Computed values

Nb2CuAl [Pmmm] was studied in r2SCAN, where its volume equals 16 Å³ per atom.
Nd2ZnTiO6 [P4/mmm] was studied in PBEsol, where its lattice constant a equals 3.844 Å, its lattice constant c equals 7.878 Å, its density equals 7.100 g/cm³ and its mean distance to the nearest neighbour equals 2.057 Å.
Within PBE, BaHgO2 [R-3m] is found to have an electron effective mass of 0.57 electron masses.
Within LDA, MoCr3N2 [Imm2] is found to have a density of states within about 0.2 eV of the Fermi level of 0.728 states/eV per atom.